- H-covered InP(001)-2×2, reaction GaCl3(g) + H* → GaCl2* + HCl(g) (exchange with a surface group; the molecule's Cl atom bonds to the surface group's H atom, and the rest of the molecule stays on the surface) at a surface P atom, one H atom per surface dimer, 1.39 nm² supercell: r2SCAN+rVV10 ΔZPE_ads before reaction 0.01 eV, zero-point energy correction to the reaction energy from the separated reactants to the separated products -0.06 eV